The point defect Ta_Nb in a sheet of niobium(IV) telluride (1 out of 12) was studied in GGA-PBE, where its electron work function equals 5.00 eV.
Within optB86b-vdW, the point defect In_Si in rhombohedral SnSiGe2 in R3m (1 out of 7) (remark: doubtful) is found to have an average DOS within approximately ±0.4 eV of the Fermi level of 0.137 states/eV per atom.
The (0001) face of hexagonal LiMg2 in P6_3/mmc (d_slab = 7.6 Å) was studied in PET-OMat-S (machine-learned potential), where its γ_surf equals 0.63 J/m2.
Within r2SCAN+rVV10, the (100) face of tetragonal Pb4SnS4Se in I4mm (d_slab = 8.5 Å) is found to have an E_vac − E_CBM of 3.39 eV.
Within MACE-MPA-0 (machine-learned potential), orthorhombic W2MoSi6 in C222 is found to have a G_VRH of 187.4 GPa, a Young's modulus E in the Hill approximation of 466.1 GPa, a Poisson's ratio from the Hill-averaged bulk and shear moduli of 0.244, a longitudinal wave speed cL in a polycrystal of 7.974 km s⁻¹, a S-wave velocity of the polycrystalline material of 4.642 km s⁻¹ and a Debye temperature from elastic wave velocities of 645.3 K.
Within r²SCAN, the (110) face of Nowotny–Juza LiMgAs (d_slab = 8.8 Å) is found to have a computed band gap Eg of 2.02 eV.
monoclinic In2Ga2AlPAs4 in Cm was studied in r2SCANh, where its computed band gap Eg equals 1.35 eV.
The (001) surface of CsBSe3 in P21/c (11.8 Å film) was studied in PBE0@PBE, where its computed band gap Eg equals 3.31 eV.
Within r²SCAN, rhombohedral tungsten(IV) sulfide (remark: doubtful: it includes the strain energy of another functional's geometry) is found to have a formation enthalpy of -0.89 eV/atom. Experiment gives WS2 (hexagonal, P63/mmc) a formation enthalpy of -259.4 kJ/mol (298 K).
Within GGA-PBE, the (100) face of orthorhombic Pd2GeSi in Pmn2_1 (d_slab = 5.2 Å) is found to have an electron work function of 4.52 eV.
TiAu2 in I4/mmm was studied in GGA-PBE, where its net magnetic moment μ equals 0.11 Bohr magnetons per atom.
Within PBEsol+D3(BJ), triclinic Be2ZnCd3Te6 in P1 is found to have a computed largest spacing between adjacent energy levels near the Fermi level of 1.359 eV and a computed energy gap between occupied and unoccupied states of 1.359 eV.
Within LDA, the (100) face of tetragonal InGa2Sb3 in I-4m2 (d_slab = 4.4 Å) is found to have a γ_surf of 0.52 J/m2.
The neutral point defect V_In (site 2 of 2) in trigonal InGaAlN3 in P3m1 (36 atoms per supercell, pure elements as reference) was studied in r2SCAN+D3(BJ) (remark: doubtful: it includes the strain energy of another functional's geometry), where its ΔEf equals 5.96 eV.
The (11-20) surface of InScZnO4 in R3m (8.5 Å film) was studied in GGA-PBE (remark: doubtful: it includes the strain energy of another functional's geometry), where its γ_surf equals 1.15 J/m2.
The (001) face of wolframite-type scandium orthotantalate (d_slab = 10.3 Å) was studied in GGA-PBEsol, where its E_vac − E_CBM equals 3.49 eV.